Task: estimate the DFT (r2SCAN) result for Pb4AgZn3Ba4 (space group Imm2).
Answer: DOS within ~0.4 eV of E_F 0.468 states/eV per atom

Q: What does DFT-PBEsol give for WNbTa6C4N4 (space group Fmm2)?
A: The DOS within ~0.4 eV of E_F is 0.440 states/eV per atom and the mixing enthalpy with respect to Pmm2 Ta3NbC2N2 and Pmm2 Ta3WC2N2 is -2.402 meV atom⁻¹.

Task: estimate the r2SCAN+SOC result for a phosphorus-on-tellurium substitution (P_Te) (site 3 of 3) in Y8Sb3Te4 (space group C2/m) (on 1 of 8 sublattice sites).
Answer: DOS within ~0.4 eV of E_F 0.433 states/eV per atom

Q: What does DFT-PBEsol give for a germanium-on-aluminum substitution (Ge_Al) (site 2 of 2) in Al3CuTi4 (space group P4/mmm) (on 1 of 12 sublattice sites)?
A: The DOS within ~0.4 eV of E_F is 0.882 states/eV per atom.

Task: estimate the DFT (r2SCAN) result for O substituting for C (site 1 of 2) in Ti2CN (space group P-1) (1 in 6).
Answer: DOS within ~0.4 eV of E_F 0.354 states/eV per atom

Task: estimate the DFT (r2SCAN) result for a molybdenum-on-germanium substitution (Mo_Ge) in L12 Ni3Ge (x_Mo = 11.1%).
Answer: DOS within ~0.4 eV of E_F 0.613 states/eV per atom

Q: What does optPBE-vdW give for SnNiFeO4 (space group Imma) (remark: doubtful: the average over energy may be far from the value at the Fermi level itself, and can even change the other way)?
A: The DOS within ~0.4 eV of E_F is 0.507 states/eV per atom.

Q: What does r2SCAN+D3(BJ) give for ordered TaSe2.25S0.75 (space group Pm)?
A: The DOS within ~0.4 eV of E_F is 0.187 states/eV per atom and the mixing enthalpy with respect to P21/m TaSe3 and P21/m TaS3 is 6.733 meV atom⁻¹.

Task: estimate the DFT (r2SCAN) result for Cd substituting for Mg in MgZrRhZn (space group F-43m) (1 in 8).
Answer: DOS within ~0.4 eV of E_F 0.608 states/eV per atom

Q: What does WC give for Co8Hf (space group I4/mmm)?
A: The DOS within ~0.4 eV of E_F is 1.127 states/eV per atom, the spin polarization ratio near the Fermi energy is -53.18 % and the largest local magnetic moment (spin contribution) is 1.399 Bohr magnetons.

Q: What does SOGGA give for Co3Ni5 (space group Cmmm)?
A: The DOS within ~0.4 eV of E_F is 1.245 states/eV per atom, the spin polarization ratio near the Fermi energy is -70.92 % and the largest local magnetic moment (spin contribution) is 1.687 Bohr magnetons.

Task: estimate the TM result for a zinc-on-germanium substitution (Zn_Ge) in L12 Fe3Ge (x_Zn = 25%).
Answer: DOS within ~0.4 eV of E_F 0.551 states/eV per atom, spin polarization ratio near the Fermi energy -31.99 %, net magnetic moment of the simulation cell (spin only) 27 Bohr magnetons and largest local magnetic moment (spin contribution) 2.284 Bohr magnetons

Task: estimate the DFT (LDA) result for a germanium-on-gallium substitution (Ge_Ga) (site 4 of 4) in AlGa4AsSb4 (space group R3m) (x_Ge = 8.33%).
Answer: DOS within ~0.4 eV of E_F 0.132 states/eV per atom

Task: estimate the r2SCAN+D3(BJ)-ATM result for In2Ti8C3N3 (space group P-3m1).
Answer: DOS within ~0.4 eV of E_F 0.328 states/eV per atom

Task: estimate the hybrid DFT (HSE06) result for a neutral vacant aluminum site (Va_Al) in Al3VZr2 (space group R-3m) (simulation box of 24 atoms).
Answer: DOS within ~0.4 eV of E_F 0.620 states/eV per atom

Q: What does SCAN give for a germanium-on-carbon substitution (Ge_C) (site 3 of 8) in WSiC2 (space group R3m) (x_Ge = 12.5%)?
A: The DOS within ~0.4 eV of E_F is 0.413 states/eV per atom.